| Formula | Space group | Case | Method | Remark | Result |
|---|---|---|---|---|---|
| Si | - | interstitial Re atom (Re_i), charge -1, spin 1, about Td symmetry, nucleus: Si with 4 Si at 2.31 to 2.35 Å, 4.76 Å from the atom with the most spin, mean of 4 alike | DD-PBE0 on HSE06 geometries | sensitive to the k-mesh; the isotropic part lacks core polarization | isotropic ²⁹Si hyperfine coupling a 5.65 MHz; axial ²⁹Si hyperfine coupling b (A∥ = a + 2b) 0.27 MHz |
| Si vacancy near the interface of SiO2 on Si(001) under 1.5% biaxial tension | - | d = 2.1 Å into Si from interface 1, 4 bonded Si neighbours | DFT (r2SCAN) | one site in one model; one charge is only metastable; the defect moves or rebonds away from this site; includes a wider rearrangement of the stack; the same calculation in HSE06 missed its lab check | transition level above valence band of Si (+2/+1) -0.09 eV; transition level above valence band of Si (+2/0) -0.12 eV; transition level above valence band of Si (+1/0) -0.15 eV |
| gaseous Ru(CO)3(NCMe) | - | name: (acetonitrile)tricarbonylruthenium | r²SCAN-D4//ωB97X-D3(BJ) | not checked against measurements | vertical ionization energy 7.48 eV; adiabatic ionization energy 6.76 eV; vertical electron affinity 0.61 eV; adiabatic electron affinity 0.99 eV; anion vertical detachment energy 1.47 eV |
| the reaction CH3C(CH2)N* + O* → CH3C(CH)N* + OH* on Mo(111) | - | - | harmonic transition-state theory on optB88-vdW//rev-vdW-DF2 | the same calculation in rev-vdW-DF2 missed its lab check on barriers | log10 of the forward rate constant in s⁻¹ (200 °C, per site at unit coverages) 4.3; log10 of the forward rate constant in s⁻¹ (300 °C, per site at unit coverages) 5.8; log10 of the forward rate constant in s⁻¹ (400 °C, per site at unit coverages) 6.9; log10 of the backward rate constant in s⁻¹ (300 °C, per site at unit coverages) 5.2 |
| loss of one H atom from adsorbed CH3CH to the surface, forming CH3C* and H*, on Si-terminated Mo3Si(110) | - | - | r²SCAN+rVV10//rev-vdW-DF2 | the same calculation in rev-vdW-DF2 missed its lab check | activation barrier from the adsorbed reactant 0.49 eV |
| isolated neutral Se–Mo diatomic system | - | zero of energy at infinitely separated atoms, lowest electronic state obtained | scalar-relativistic MP2 | not checked against measurements; less sure, as one determinant describes the pair poorly | interaction energy (1.2 Å apart) 70.25 eV |
| gas-phase silyl group transfer between ScCl3 and SiHCl3 producing Sc(SiCl3)Cl2 and HCl | - | - | CCSD(T)//ωB97X-D3(BJ) | not checked against measurements | reaction enthalpy at 298 K 147.1 kJ/mol |
| ZrO2:Si (Pca2₁, Si on 6.25% of cation sites) | - | (001)-oriented film at -2% epitaxial strain, biaxial, one Zr30Si2O64 special quasirandom structure, uniform switching in which polar layers become spacers and vice versa | HSE06 on r²SCAN+rVV10 geometries | not checked against measurements; the path passes a structure below both polar states | switching barrier 12.3 meV per formula unit |
| a-InGaZnO4 cooled at a rate of 270 × 10¹² K/s | - | O atom (bonded to 1 In, 1 Ga and 1 Zn; 3.29 Å from the defect) at interstitial H (charge +1; as a hydroxyl; nearest metals Ga at 2.5 Å, Ga at 2.6 Å, Ga at 2.7 Å, In at 2.8 Å and Zn at 2.8 Å) | LAK on r²SCAN geometries | such values missed their lab check; a learned potential made the glass | quadrupole coupling C_Q of ¹⁷O 3.64 MHz |
| the aqueous equilibrium [Au(H2O)4]³⁺ + C2H2N3⁻ ⇌ [Au(C2H3N3)(OH)(H2O)2]²⁺ + H2O | - | ligand, in any protonation state: 1,2,4-triazole | r²SCAN-D4/SMD//B3LYP-D4 with 12 explicit outer waters | the same calculation in ωB97M-V/SMD missed its lab check; the method's mean absolute error on like measurements is 1.9 log units | log10 of the binding constant at 25 °C 19.2 |
| β-Si3N4 | P63/m | Mn on Si's site, charge -2, spin 5/2, about Cs symmetry, nucleus: N with 2 Si at 1.64 Å and 1 Mn at 1.99 Å, 1.99 Å from the atom with the most spin | PBEsol on HSE06 geometries | - | isotropic ¹⁴N hyperfine coupling a 1.16 MHz; axial ¹⁴N hyperfine coupling b (A∥ = a + 2b) 0.49 MHz; quadrupole coupling eQVzz/h of ¹⁴N 1.19 MHz; net spin on the atom (in its Voronoi cell) 0.102 electrons |
| tetragonal Mo5Si3 | I4/mcm, #140 | at the r2SCAN equilibrium geometry | DFT (r2SCAN) | - | mean Fermi velocity 3.82 ×10⁵ m/s |
| gas-phase reaction SnH3(NHtBu) → SnH2 + tBuNH2 | - | - | CCSD(T)//PBE0-D3(BJ) | not checked against measurements | activation enthalpy at 298 K (one step) 190.7 kJ/mol |
| a-InGaZnO (In:Ga:Zn = 2:1:2) | - | Ga atom (neighbours O at 1.85, 1.89 and 1.94 Å; H at 1.54 Å; nearest metal Ga at 2.99 Å; 1.54 Å from the defect) at an O vacancy holding one H (charge +1; as H on metal; the missing O was bonded to 1 In and 2 Ga; nearest metals Ga at 2.1 Å, Ga at 2.4 Å, In at 2.7 Å, Zn at 3.2 Å and Zn at 3.2 Å) | HSE06 on r²SCAN geometries | such values missed their lab check; a learned potential made the glass; the sign means little, as η is near 1 | quadrupole coupling C_Q of ⁷¹Ga -26.6 MHz; field-gradient asymmetry η 0.93 |
| the gas-phase reaction Al(C2H5)2(hfac) → Al(C2H5)(hfac) + C2H5 | - | hfac: hexafluoroacetylacetonate | RPBE//PBE0-D3(BJ) | not checked against measurements | reaction enthalpy at 298 K 196.8 kJ/mol |
| adsorbed titanium cluster of 6 atoms on the clean Ta-terminated θ-TaN(0001) surface | - | without surface reaction | DFT-PBEsol | the same calculation in r2SCAN+rVV10 missed its lab check; a larger cell may hold a lower, longer shape | energy of the heaped or upright form less the flat-lying form 1.33 eV |
| the gas-phase reaction Ti(NMe2)3(hmds) → Ti(NMe2)3 + hmds | - | hmds: bis(trimethylsilyl)amido | a collision-limit estimate on PBE0-D3(BJ) | not checked against measurements | log10 of an upper bound on the high-pressure rate constant in s⁻¹ (200 °C) -22.2; log10 of an upper bound on the high-pressure rate constant in s⁻¹ (300 °C) -14.6; log10 of an upper bound on the high-pressure rate constant in s⁻¹ (400 °C) -9.2 |
| bare Cu(111) | - | reaction RuO4 → RuO4* (between the inhibitors) at a full inhibitor layer of benzotriazole (bound by benzotriazole → C6H4N3* + ½ H2; 4.7 per nm²), 1.48 nm² cell | r²SCAN+rVV10 | not checked against measurements; the adsorbed precursor is ionized, so this holds only at about one per cell; the inhibitors move aside, over an unknown barrier; the top may be a constrained point on the way into the layer | activation barrier (from the adsorbed state) 1.36 eV |
| monoclinic HfO2 | - | Y substituting for Hf (YHf), charge +1, spin 1, about C1 symmetry, nucleus: O with 3 Hf at 2.04 to 2.16 Å, 2.7 Å from the atom with the most spin | r²SCAN on HSE06 geometries | a lower, rearranged state exists; in a test radical the isotropic part was over 25% off the all-electron value | isotropic ¹⁷O hyperfine coupling a -8.73 MHz; axial ¹⁷O hyperfine coupling b (A∥ = a + 2b) -7.96 MHz |
| crystalline Si3Ge (P-4m2) with 2.5×10²⁰ cm⁻³ of Bi impurities at 2.08% Ge-site occupancy | - | ordered alloy supercell, periodic charge-neutral doping, pristine r2SCAN lattice constants, SOC not included | TASK on r²SCAN geometries | the same calculation in HSE06 missed its lab check | optical effective mass (undoped host with as many electrons in rigid bands) 0.448 m_e; unscreened plasma energy (undoped host with as many electrons in rigid bands) 0.880 eV |
| gaseous PO2⁺ | - | singlet, cation of: phosphorus dioxide | ωB97X-D3(BJ) | - | zero-point energy 0.211 eV |
| gas-phase dissociation GaMe(SMe) → GaMe + SMe | - | - | CCSD(T)//ωB97X-D3(BJ) | not checked against measurements | bond dissociation energy at 0 K 1.79 eV |
| a-InGaZnO (In:Ga:Zn = 4:1:1) | - | O atom (bonded to 2 In and 1 Ga; 3.99 Å from the defect) at interstitial H (charge +1; as a hydroxyl; nearest metals In at 2.4 Å, In at 2.6 Å, In at 2.7 Å, Zn at 2.7 Å and In at 3.1 Å) | HSE06 on r²SCAN geometries | such values missed their lab check; a learned potential made the glass | quadrupole coupling C_Q of ¹⁷O 4.77 MHz |
| Hf2Zn | I4/mmm | r2SCAN structure | r²SCAN + Boltzmann transport with a constant mean free path | this method missed its lab check | ordinary weak-field Hall coefficient at 295 K (negative if electron-like) (field along a) -3.03 ×10⁻¹⁰ m³/C; ordinary weak-field Hall coefficient at 295 K (negative if electron-like) (field along c) -1.84 ×10⁻¹⁰ m³/C; ordinary weak-field Hall coefficient at 295 K (negative if electron-like) (averaged over directions) -2.63 ×10⁻¹⁰ m³/C |